Computed values

cubic indium(III) oxide, (N(O) + F(i)) complex, charge -1, spin 1/2, about C1 symmetry, nucleus: In with 1 N at 2.13 Å and 5 O at 2.18 to 2.23 Å, 2.13 Å from the atom with the most spin | DD-PBE0 on HSE06 geometries (remark: a lower, rearranged state exists) | quadrupole coupling eQVzz/h of ¹¹⁵In -205 MHz | net spin on the atom (in its Voronoi cell) -0.007 electrons